Simulation summary

We ran PBEsol on the band of the antisymmetric C-H stretch of CH3 bonded to C (2 modes per cell) at the reacting site after the step O-MoCl4* + AlEt3 → O-MoEtCl3* + AlEt2Cl (earlier: MoCl5 binds at O-H and loses Cl as HCl) on Q³ α-cristobalite SiO2(101) surface (4.9 SiOH nm⁻²) (cell area 1.6 nm²) (remark: such values missed their lab check in r2SCAN+rVV10; another conformer than in r2SCAN+rVV10; the product may have lower forms) and found that its mean harmonic wavenumber weighted by IR intensity is 3013 cm⁻¹.